[HSE06 at r²SCAN's lattice] beta-Ga2O3 (C2/m), Mg on Ga's site next to Si on Ga's site, charge 0, at a 6-fold site of Ga and a 4-fold site of Ga, C1 symmetry: mean distance from Si to 4 O neighbours (for the defect's Si) = 1.646 Å
[DFT (r2SCAN)] wurtzite GaN (P63mc), Si on Ga's site next to a vacancy of Ga, charge -1, C1 symmetry, local vibrational mode: the highest of 6 found about its light atoms, mainly a stretch of N-Si (remark: the defect has a further local mode, which wasn't calculated): isotope shift of the harmonic wavenumber (³⁰Si in place of ²⁸Si at the defect's Si) = -7.4 cm-1, isotope shift of the harmonic wavenumber (¹⁵N in place of ¹⁴N at an N 1.69 Å from the defect's Si) = -22.6 cm-1